Calculated properties

Task: estimate the LAK result for the strontium hafnium lead oxide Sr2HfPbO6 (space group Fm-3m).
Answer: formation enthalpy -2.81 eV/atom

Q: What does PBE+U give for Ba2MnO6Se (space group R-3m)?
A: The formation enthalpy is -2.27 eV/atom.

Q: What does DFT (r2SCAN) give for Hf2ReS5Se3W (space group Pm) (remark: doubtful: it includes the strain energy of another functional's geometry)?
A: The formation enthalpy is -1.00 eV/atom.

Q: What does AM05 give for Fe13Pt3 (space group P4/mmm) (remark: doubtful: it includes the strain energy of another functional's geometry)?
A: The formation enthalpy is -0.01 eV/atom.

Q: What does MACE-MPA-0 (machine-learned potential) give for 10H-SZn (space group P63mc)?
A: The formation enthalpy is -0.82 eV/atom.
In experiments on SZn (β, F-43m), the formation enthalpy is -203 kJ/mol.

Q: What does DFT (PBEsol) give for westerveldite (AsFe)?
A: The formation enthalpy is -0.20 eV/atom.
As measured, AsFe (Pnma) has a formation enthalpy of -43.51 kJ/mol (westerveldite, 298.15 K).

Q: What does PET-OMat-S (machine-learned potential) give for BiIn4Sb3 (space group Cm)?
A: The formation enthalpy is -0.08 eV/atom.

Task: estimate the DFT (PBEsol) result for intermetallic ZrAg (space group R-3m).
Answer: formation enthalpy 0.07 eV/atom

Q: What does DFT (PBE) give for AsLaO6Ti (space group P312)?
A: The formation enthalpy is -2.56 eV/atom.

Task: estimate the DFT (r2SCAN) result for Zn2SnGeO6 (space group R3) (remark: doubtful: it includes the strain energy of another functional's geometry).
Answer: formation enthalpy -1.71 eV/atom

Task: estimate the DFT (r2SCAN) result for intermetallic CoPdFe (space group P-3m1) (remark: doubtful: it includes the strain energy of another functional's geometry).
Answer: formation enthalpy 0.03 eV/atom

Q: What does DFT (LDA) give for the magnesium manganese selenide MgMn2Se4 (space group Fd-3m)?
A: The formation enthalpy is -0.48 eV/atom.

Task: estimate the PBE+U result for the chromium thallium oxide Cr5Tl7O12 (space group C2/m).
Answer: formation enthalpy -1.59 eV/atom

Task: estimate the DFT (PBEsol) result for TaNbSb2 (space group P1) (P1 order with 56% unlike pairs).
Answer: formation enthalpy -0.11 eV/atom

Task: estimate the PBE+U result for Ba3NiO9P2 (space group P63/mmc).
Answer: formation enthalpy -2.68 eV/atom

Task: estimate the DFT (r2SCAN) result for the copper sulfide CuS (space group P63mc) (remark: doubtful: it includes the strain energy of another functional's geometry).
Answer: formation enthalpy -0.27 eV/atom
As measured, CuS (P63/mmc) has a formation enthalpy of -53.1 kJ/mol (298 K).

Task: estimate the vdW-DF-C09 result for SbNbBi2Cl2 (space group P3m1) (remark: doubtful: it includes the strain energy of another functional's geometry).
Answer: formation enthalpy -0.50 eV/atom

Task: estimate the DFT (PBE) result for ordered Sc0.5In0.5N (space group P4/mmm).
Answer: formation enthalpy -0.73 eV/atom

Task: estimate the DFT (r2SCAN) result for the potassium lanthanum tin oxide KLaSn2O6 (space group P4/mmm) (initial symmetry P4/mmm).
Answer: formation enthalpy -2.37 eV/atom

Q: What does DFT (LDA) give for S3SeSnV (space group P3m1)?
A: The formation enthalpy is -0.72 eV/atom.

Task: estimate the PBE+D3(BJ) result for Ga4Se3S (space group P3m1).
Answer: formation enthalpy -0.60 eV/atom

Q: What does PBEsol+D3(BJ) give for CdPbTe2 (space group P3m1)?
A: The formation enthalpy is -0.07 eV/atom.

Q: What does DFT (LDA) give for BiGe2S5Sc (space group P3m1) (remark: doubtful: it includes the strain energy of another functional's geometry)?
A: The formation enthalpy is -0.82 eV/atom.

Task: estimate the MACE-MPA-0 (machine-learned potential) result for intermetallic TaW (space group I41/amd).
Answer: formation enthalpy -0.08 eV/atom

Q: What does PBEsol+D3(BJ) give for NaSH (space group P4/nmm)?
A: The formation enthalpy is -0.76 eV/atom.
As measured, NaSH (R-3m) has a formation enthalpy of -238.9 kJ/mol, or -0.8253 eV/atom (298.15 K).

Task: estimate the DFT (PBEsol) result for Al2AsP (space group P3m1).
Answer: formation enthalpy -0.49 eV/atom

Q: What does PW91 give for intermetallic IrCu (space group C2/m) (remark: doubtful: it includes the strain energy of another functional's geometry)?
A: The formation enthalpy is 0.48 eV/atom.

Q: What does optB88-vdW give for ordered PdGe0.5Si0.5 (space group P21/m) (remark: doubtful: it includes the strain energy of another functional's geometry)?
A: The formation enthalpy is -0.43 eV/atom.

Task: estimate the DFT (PBE) result for the manganese nickel gold germanide Mn2Ni2Au2Ge7 (space group C2/m).
Answer: formation enthalpy -0.07 eV/atom

Task: estimate the DFT (PBE) result for Hf2Zr3S10 (space group R-3m).
Answer: formation enthalpy -1.25 eV/atom

Task: estimate the DFT (LDA) result for intermetallic Ni4AgPdSn2 (space group R3m) (remark: doubtful: it includes the strain energy of another functional's geometry).
Answer: formation enthalpy -0.07 eV/atom

Q: What does optB88-vdW give for Sb3ScSe3Te3 (space group R3m) (remark: doubtful: it includes the strain energy of another functional's geometry)?
A: The formation enthalpy is -0.52 eV/atom.